Calculated properties

Task: estimate the transition-state theory on HSE06-D3(BJ)//r²SCAN+rVV10 with a ωB97M-V cluster correction result for the reaction O-Sn(NMe2)3* + H → O-Sn(NMe2)2* + HNMe2 (ligand's removal by a hydrogen atom; following O-H* + Sn(NMe2)4 → O-Sn(NMe2)3* + HNMe2; the grafted Sn is bonded to one O of the surface) on α-cristobalite SiO2(101) terminated by 4.9 non-geminal single silanol groups per nm² (1.63 nm² slab cell) (remark: not checked against measurements; a barrierless path may exist; a lower path may exist).
Answer: log10 r (r in s⁻¹ per free site), from the gas phase at 1 Torr and 200 °C 2.8, log10 r (r in s⁻¹ per free site), from the gas phase at 1 Torr and 300 °C 3.2 and log10 r (r in s⁻¹ per free site), from the gas phase at 1 Torr and 400 °C 3.4